Computed values

DFT (r2SCAN) gives As2 Ca2 Pt1 in C2/m an interband ε2 (0.5 eV) of 7.4, an interband ε2 (0.75 eV) of 11, an interband ε2 (1 eV) of 12, an interband ε2 (1.25 eV) of 13, an interband ε2 (1.5 eV) of 12 and an interband ε2 (2 eV) of 12.
DFT (r2SCAN) predicts that Ir1 La3 Mg3 Pd2 in P-62m has an interband ε2 (3 eV) of 12 and an interband ε2 (5 eV) of 6.7.
r2SCAN+rVV10 predicts that H1 K1 Po1 in Pm has an interband ε2 (0.5 eV) of 0.00, an interband ε2 (0.75 eV) of 0.01, an interband ε2 (1 eV) of 0.11, an interband ε2 (1.25 eV) of 0.13, an interband ε2 (1.5 eV) of 0.10 and an interband ε2 (2 eV) of 0.05.
DFT (r2SCAN) gives FeCoAl2 in I4/mmm an interband ε2 (3 eV) of 11 and an interband ε2 (5 eV) of 9.9.
DFT (r2SCAN) gives Cr1 Ru3 Si2 in P4/mmm an interband ε2 (3 eV) of 23 and an interband ε2 (5 eV) of 9.0.
DFT (r2SCAN) gives Au1 Ca2 In3 in Pmm2 an interband ε2 (3 eV) of 11 and an interband ε2 (5 eV) of 5.2.
r2SCAN+rVV10 predicts that Bi1 In1 S2 in R-3m has an interband ε2 (3 eV) of 7.9 and an interband ε2 (5 eV) of 9.2.
DFT (r2SCAN) predicts that Ca3 Mg4 Y2 in P-3m1 has an interband ε2 (3 eV) of 6.6 and an interband ε2 (5 eV) of 3.1.
DFT (r2SCAN) gives Al2 Pd8 Zr1 in Immm an interband ε2 (0.5 eV) of 57, an interband ε2 (0.75 eV) of 40, an interband ε2 (1 eV) of 28, an interband ε2 (1.25 eV) of 24, an interband ε2 (1.5 eV) of 25 and an interband ε2 (2 eV) of 23.
DFT (r2SCAN) predicts that LaAu6In2 in Immm has an interband ε2 (3 eV) of 8.2 and an interband ε2 (5 eV) of 5.4.
DFT (r2SCAN) predicts that Ba2 Mg1 Pd4 Sb3 in P-4m2 has an interband ε2 (0.5 eV) of 53, an interband ε2 (0.75 eV) of 26, an interband ε2 (1 eV) of 19, an interband ε2 (1.25 eV) of 17, an interband ε2 (1.5 eV) of 18 and an interband ε2 (2 eV) of 8.6.
DFT (r2SCAN) predicts that B6 Co21 Sb2 in Fm-3m has an interband ε2 (3 eV) of 16 and an interband ε2 (5 eV) of 7.0.
DFT (r2SCAN) gives Mg1 P2 Ru2 in I4/mmm an interband ε2 (3 eV) of 12 and an interband ε2 (5 eV) of 11.
DFT (r2SCAN) gives Ag1 Au2 Ba1 Si1 in P4/mmm an interband ε2 (3 eV) of 8.7 and an interband ε2 (5 eV) of 4.8.
DFT (r2SCAN) gives Ag2 Gd1 Yb1 in Fm-3m an interband ε2 (0.5 eV) of 77, an interband ε2 (0.75 eV) of 44, an interband ε2 (1 eV) of 22, an interband ε2 (1.25 eV) of 17, an interband ε2 (1.5 eV) of 12 and an interband ε2 (2 eV) of 5.9.
DFT (r2SCAN) predicts that BaLa2Ag3 in P4/mmm has an interband ε2 (0.5 eV) of 52, an interband ε2 (0.75 eV) of 31, an interband ε2 (1 eV) of 20, an interband ε2 (1.25 eV) of 12, an interband ε2 (1.5 eV) of 10 and an interband ε2 (2 eV) of 12.
DFT (r2SCAN) gives ordered Mg0.75Hg0.25 in P63/mmc an interband ε2 (0.5 eV) of 25, an interband ε2 (0.75 eV) of 10, an interband ε2 (1 eV) of 18, an interband ε2 (1.25 eV) of 37, an interband ε2 (1.5 eV) of 76 and an interband ε2 (2 eV) of 41.
DFT (r2SCAN) predicts that Cu1 Hf6 Pd1 in I4/mmm has an interband ε2 (3 eV) of 12 and an interband ε2 (5 eV) of 9.1.
r2SCAN+rVV10 predicts that Ag2 Br8 Te1 Tl1 in P2/m has an interband ε2 (0.5 eV) of 0.39, an interband ε2 (0.75 eV) of 3.2, an interband ε2 (1 eV) of 2.0, an interband ε2 (1.25 eV) of 1.7, an interband ε2 (1.5 eV) of 1.5 and an interband ε2 (2 eV) of 4.2.
DFT (r2SCAN) gives Co1 Ir1 Mg1 in Imma an interband ε2 (3 eV) of 12 and an interband ε2 (5 eV) of 6.5.
DFT (r2SCAN) predicts that Ga2 Mg1 Pt2 Zn2 in R-3m has an interband ε2 (3 eV) of 11 and an interband ε2 (5 eV) of 5.9.
DFT (r2SCAN) gives Ce1 Co3 Pu4 in P4/mbm an interband ε2 (0.5 eV) of 96, an interband ε2 (0.75 eV) of 70, an interband ε2 (1 eV) of 56, an interband ε2 (1.25 eV) of 47, an interband ε2 (1.5 eV) of 42 and an interband ε2 (2 eV) of 31.
DFT (r2SCAN) predicts that Ca8Rh2Au3 in Cmmm has an interband ε2 (0.5 eV) of 45, an interband ε2 (0.75 eV) of 41, an interband ε2 (1 eV) of 39, an interband ε2 (1.25 eV) of 31, an interband ε2 (1.5 eV) of 24 and an interband ε2 (2 eV) of 12.
DFT (r2SCAN) predicts that Fe1 Ga2 Ta6 in P-62m has an interband ε2 (0.5 eV) of 58, an interband ε2 (0.75 eV) of 45, an interband ε2 (1 eV) of 37, an interband ε2 (1.25 eV) of 31, an interband ε2 (1.5 eV) of 28 and an interband ε2 (2 eV) of 24.